Computed values

Task: estimate the r2SCAN+rVV10 result for the etch step (*N)2(*NH)SiF + CH3F(g) → (*N)2SiF2 + *NH(CH3) (CH3F breaking the Si-N back bond (to *NH)) on (0001) surface of β-Si$_3$N$_4$ terminated by F (6.0 nm⁻²) and NH (6.0 nm⁻²) (1.50 nm² supercell) (remark: one edge is a state of the slab's back).
Answer: highest occupied level of the slab (before the step, relative to vacuum) -6.26 eV and lowest unoccupied level of the slab (before the step, relative to vacuum) -1.67 eV

Q: What does r2SCAN+rVV10 give for the etch step (*Ge)2(*GeH)Si(OH) + H2O(g) + H2O(g) → (*Ge)2Si(OH)2 + *GeH2 + H2O(g) (H2O breaking the Si-Ge dimer bond, with a second H2O as the proton's relay) on (2×1)-reconstructed Si$_{0.5}$Ge$_{0.5}$(100) surface with each dimer atom terminated by one hydrogen atom (at the silicon atom that originally has one 1.66 Å Si-O bond and 2.39, 2.39 and 2.46 Å Si-Ge bonds, losing the 2.46 Å bond, 1.22 nm² per cell) (remark: its k-points omit Γ, so the gap may be too wide; one random arrangement of the alloy)?
A: The highest occupied level of the slab (before the step, relative to vacuum) is -4.91 eV, the lowest unoccupied level of the slab (before the step, relative to vacuum) is -3.27 eV and the highest occupied level of the slab (after the step, with any gaseous product gone, relative to vacuum) is -4.93 eV.

Q: What does r2SCAN+rVV10 give for a full inhibitor layer of octylphosphonic acid (bound by OctPO3H2 + OH* → PC8H18O3* + H2O) on amorphous SiO2 with 4.1 OH per nm² (1.45 nm² cell, 4.1 molecules per nm²) (remark: one patch of a glass that a learned potential made; the slab has a lower form)?
A: The highest occupied level of the slab (relative to vacuum) is -6.57 eV and the lowest unoccupied level of the slab (relative to vacuum) is -1.07 eV.

Task: estimate the r2SCAN+rVV10 result for the (111) surface of silicon with one H atop every top-layer Si atom (surface unit cell of 1.15 nm²).
Answer: highest occupied level of the slab (relative to vacuum) -4.92 eV and lowest unoccupied level of the slab (relative to vacuum) -3.63 eV

Task: estimate the r2SCAN+rVV10 result for the reaction CH3* + H* → CH2* + H2(g) (elimination from an adsorbed fragment; the group's H leaves with the other site's H) at two neighbouring top atoms (C-CH3 and C-H) on 4H-SiC(000$\bar{1}$) with all other surface sites terminated by H (0.98 nm² surface cell) (remark: its k-points omit Γ, so the gap may be too wide).
Answer: highest occupied level of the slab (before the step, relative to vacuum) -4.23 eV, lowest unoccupied level of the slab (before the step, relative to vacuum) -1.00 eV and highest occupied level of the slab (after the step, with any gaseous product gone, relative to vacuum) -4.05 eV

Q: What does r2SCAN+rVV10 give for initially clean m-HfO$_2$($\bar{1}$11) after O → 2 Br exchange at 5.3 O sites per nm² (surface unit cell of 1.31 nm²) (remark: a rebuilt layer, which a real surface needn't reach)?
A: The highest occupied level of the slab (relative to vacuum) is -7.32 eV and the lowest unoccupied level of the slab (relative to vacuum) is -4.23 eV.

Task: estimate the r2SCAN+rVV10 result for the etch step CH2F2(g) → CH2F (on 1 O) + F (on 2 Zn) (CH2F2 breaking its C-F bond) on adsorbate-free amorphous InGaZnO$_4$ (1.16 nm² supercell) (remark: one patch of a glass that a learned potential made).
Answer: highest occupied level of the slab (before the step, relative to vacuum) -7.24 eV, lowest unoccupied level of the slab (before the step, relative to vacuum) -5.32 eV and change in the cell's outward dipole (at the transition state, from the surface before the step) 0.09 e Å

Task: estimate the r2SCAN+rVV10 result for an inhibitor layer of butanal (bound by butanal + H* → C4H9O*) on hydroxylated monoclinic ZrO2(-111), with 4.5 bridging OH per nm² (1.33 nm² cell, 0.8 molecules per nm²).
Answer: highest occupied level of the slab (relative to vacuum) -6.25 eV and lowest unoccupied level of the slab (relative to vacuum) -1.98 eV

Task: estimate the r2SCAN+rVV10 result for a full inhibitor layer of iodoethane (bound by EtI + H* → C2H5* + HI) on amorphous Al2O3 with 7.2 OH per nm² (1.11 nm² cell, 4.5 molecules per nm²) (remark: one patch of a glass that a learned potential made; the full layer is unfavourable at 200 °C and 100 Pa; the slab has a lower form).
Answer: highest occupied level of the slab (relative to vacuum) -5.88 eV and lowest unoccupied level of the slab (relative to vacuum) -1.95 eV